Formula, Space group, Functional, Density of states within about 0.2 eV of the Fermi level [states/eV per atom]
Al3BN3Sb, P3m1, HSE, 0.121